Computed values

1. tetragonal perovskite BaTiO3, biaxial ε∥ = -0.75%, (001) plane: GGA-PBEsol (remark: doubtful) lattice constant c 4.076 Å, strain normal to the (001) plane 0.982 % [expt.: unstrained BaTiO3 (tetragonal, P4mm): a = 3.992, c = 4.036 Å (bulk)]
2. InGa2As2Sb in P3m1, -1% biaxial strain in the (10-10) plane: LDA lattice constant c 10.15 Å, density 5.707 g/cm³, mean distance to the nearest neighbour 2.496 Å, shortest distance from As to its first shell of neighbours 2.408 Å, longest distance from As to its first shell of neighbours 2.601 Å, strain normal to the (10-10) plane 0.742 %